First-principles data

Within PBEsol on r2SCAN geometries, a recoiling Si atom in SiO2 (α-quartz structure, bonded to 4 O, 180-atom cell at 0 K, kicked about 3° off [10-10], 50° from pointing at a bonded neighbour, on a line that passes 1.0 Å from the O atom 4.0 Å ahead, one trajectory after a recoil of 35.7 eV) (remark: not checked against measurements) is found to have a maximum potential energy along the trajectory relative to the perfect crystal of 24.92 eV.